Ag1 In1 Sn1 (I4mm)
functional: r2SCAN meta-GGA
remark: doubtful
mean density of states in a window of roughly ±0.2 eV centred on E_F: 0.473 states/eV per atom
mean Fermi velocity ⟨v_F⟩: 10.23 10⁵ m/s

In1 Sn2 (C2/m)
functional: HSE06 hybrid DFT
remark: doubtful: the k-mesh, or the interpolation on it, may be too coarse
mean density of states in a window of roughly ±0.2 eV centred on E_F: 0.512 states/eV per atom
mean Fermi velocity ⟨v_F⟩: 10.51 10⁵ m/s

Ga2 Pd1 Rh3 (P2/m)
functional: optPBE-vdW
mean density of states in a window of roughly ±0.2 eV centred on E_F: 0.740 states/eV per atom

Co1 Ge4 Pd1 (R-3m), -2% biaxial strain in the (0001) plane
functional: r²SCAN+rVV10
mean density of states in a window of roughly ±0.2 eV centred on E_F: 0.304 states/eV per atom
mean in-plane normal stress in the tension-positive convention: -0.478 GPa

Ti2VSi2Ge (Cmmm)
functional: LAK
mean density of states in a window of roughly ±0.2 eV centred on E_F: 0.545 states/eV per atom

As2 Ga1 In2 N1 (Imm2)
functional: optB88-vdW
mean density of states in a window of roughly ±0.2 eV centred on E_F: 0.101 states/eV per atom

As1 Mn1 Sr1 (P4/nmm)
functional: rVV10
remark: not the ground state
mean density of states in a window of roughly ±0.2 eV centred on E_F: 0.658 states/eV per atom
spin polarisation in the vicinity of the Fermi level: -40.83 %
VRH shear modulus G: 24.45 GPa
polycrystalline Young's modulus (Hill): 60.72 GPa
elastic modulus C11: 95.65 GPa
elastic modulus C12: 33.85 GPa

CoPt2Ni2 (I4mm)
functional: LDA (VWN)
mean density of states in a window of roughly ±0.2 eV centred on E_F: 1.412 states/eV per atom
spin polarisation in the vicinity of the Fermi level: -52.28 %
maximum local spin moment: 1.808 μ_B

Ge7 Pb1 (Pmm2)
functional: GGA-PBEsol
mean density of states in a window of roughly ±0.2 eV centred on E_F: 0.076 states/eV per atom
VRH shear modulus G: 36.52 GPa
polycrystalline Young's modulus (Hill): 90.69 GPa
ν_VRH: 0.242
polycrystalline longitudinal sound velocity: 4.234 km/s
shear sound speed (polycrystalline): 2.471 km/s

ordered CdS0.2Se0.4Te0.4 (R3m)
functional: GGA-PBEsol
mean density of states in a window of roughly ±0.2 eV centred on E_F: 0.235 states/eV per atom

Cd1 K1 Na1 Sn1 (F-43m)
functional: AM05
mean density of states in a window of roughly ±0.2 eV centred on E_F: 0.143 states/eV per atom

Pd1 Ti5 (Cmmm)
functional: HSE06 hybrid DFT
mean density of states in a window of roughly ±0.2 eV centred on E_F: 0.822 states/eV per atom

Pt3 Rh1 (Pm-3m)
functional: GGA-PBEsol
mean density of states in a window of roughly ±0.2 eV centred on E_F: 1.794 states/eV per atom
direction-averaged ω_p: 8.351 eV
orientation-averaged ρλ product: 3.484 10⁻¹⁶ Ω m²

Ga4AlN4As (I-4m2)
functional: r²SCAN+SOC
mean density of states in a window of roughly ±0.2 eV centred on E_F: 0.072 states/eV per atom

Al1 Ga1 Ni1 Ru1 (Pmmm)
functional: r2SCAN meta-GGA
mean density of states in a window of roughly ±0.2 eV centred on E_F: 0.269 states/eV per atom
mean Fermi velocity ⟨v_F⟩: 5.636 10⁵ m/s
direction-averaged ω_p: 4.834 eV
orientation-averaged ρλ product: 16.81 10⁻¹⁶ Ω m²

Al6 Cu1 Si2 (P-62m)
functional: r2SCAN meta-GGA
mean density of states in a window of roughly ±0.2 eV centred on E_F: 0.348 states/eV per atom